We ran DFT (PBEsol) on neutral gold on the hafnium site in HfAuAl (P-6m2) (36-atom cell, μ_i = μ_i(pure element)) and found that its formation energy is 1.3 eV.
When a neutral gallium-site vacancy (site 2 of 4) in Ga6AsSb5 (R3) (24-atom cell, μ_i = μ_i(pure element)) is calculated with r²SCAN+SOC (remark: doubtful: it includes the strain energy of another functional's geometry), the formation energy is 2.2 eV.
We ran OFR2 on a neutral Mg-on-Zn antisite in MgScAu4Zn2 (R-3m) (32-atom cell, from the pure elements) (remark: doubtful: it includes the strain energy of another functional's geometry) and found that its formation energy is -0.6 eV.
We ran r2SCAN meta-GGA on neutral tungsten on the molybdenum site in Ta3W2Mo3 (R-3m) (32-atom cell, μ_i = μ_i(pure element)) and found that its formation energy is 0.2 eV.
We ran PET-OMat-S (machine-learned potential) on a neutral cobalt-site vacancy (site 2 of 5) in NbWRuCo5 (Pmm2) (32-atom cell, μ_i = μ_i(pure element)) and found that its formation energy is 2.0 eV.
When neutral indium on the gallium site (site 1 of 5) in InGa5Sb6 (P3m1) (48-atom cell, μ_i = μ_i(pure element)) is calculated with DFT (PBEsol), the formation energy is 0.2 eV.
When a neutral zinc-site vacancy in ScZnSn (Pnma) (24-atom cell, μ_i = μ_i(pure element)) is calculated with r2SCAN meta-GGA, the formation energy is 0.2 eV.
We ran DFT (PBEsol) on a neutral interstitial hydrogen atom in Ba2CuTeO6 (I4/mmm) (30-atom cell, μ_i = μ_i(pure element)) and found that its formation energy is -0.7 eV.
When a neutral germanium-site vacancy in a sheet of CuGeO3 (30-atom cell, μ_i = μ_i(pure element)) is calculated with GAM (remark: not the ground state; doubtful: it includes the strain energy of another functional's geometry), the formation energy is 7.9 eV.
We ran r2SCAN meta-GGA on a neutral silicon-site vacancy (site 3 of 7) in Sn8Si7C (P1) (32-atom cell, μ_i = μ_i(pure element)) and found that its formation energy is 0.3 eV.
We ran HSE06 hybrid DFT on a neutral gallium-site vacancy (site 2 of 4) in In2Ga4P5Sb (Cm) (36-atom cell, μ_i = μ_i(pure element)) (remark: doubtful: it includes the strain energy of another functional's geometry) and found that its formation energy is 5.1 eV.
We ran r2SCAN meta-GGA on neutral indium on the arsenic site (site 7 of 7) in In7AlPAs7 (Pmm2) (32-atom cell, μ_i = μ_i(pure element)) (remark: doubtful: it includes the strain energy of another functional's geometry) and found that its formation energy is 2.4 eV.